1. La2NiScO6 in P21/c: r2SCAN+U shifted to the HSE06 gap calculated absorption onset relative to the band gap 0.27 eV, photon energy hν at the 10 per micron onset of direct absorption 3.30 eV, 589 nm absorption coefficient due to k-conserving transitions 0.00 per μm, limiting efficiency of a 0.5-micrometre-thick solar cell based on the direct absorption spectrum 8.5 %